First-principles data

Formula & Symmetry & System & Theory & Average volume per atom [Å3/atom] \\
\hline
VSi$_4$C$_5$ & #156 & - & vdW-DF-cx & 10.6 \\
Co$_3$Ni & #221 & at 4.5 gigapascals & LDA & 9.9 \\